{"compound": "gaseous MoCl2(CO)", "system": "name: carbonyldichloromolybdenum", "method": "r2SCAN-D4//ωB97X-D3(BJ)", "remark": "not checked against measurements", "anion vertical detachment energy [eV]": 2.72}